Calculated properties

- Ag3Sn2Sb (space group P4/mmm), on the lattice of Cu3Sn2Sb: DFT (PBEsol) (remark: doubtful) real part of the complex refractive index at 589 nm 2.170
- MgBi2O6 (space group C2/m): DFT (PBEsol) (remark: doubtful: two programs disagree under PBEsol) real part of the complex refractive index at 589 nm 2.640, absorption index k at 193 nm 0.884
- MgSn2O3 (space group Pmn2_1), ε_biax = +2% in the (001) plane: r2SCAN meta-GGA (remark: doubtful) real part of the complex refractive index at 589 nm 2.911
- Nb4W5Ta (space group P4/mmm): r2SCAN meta-GGA (remark: doubtful: two programs disagree under PBEsol) real part of the complex refractive index at 589 nm 2.884, absorption index k at 589 nm 3.188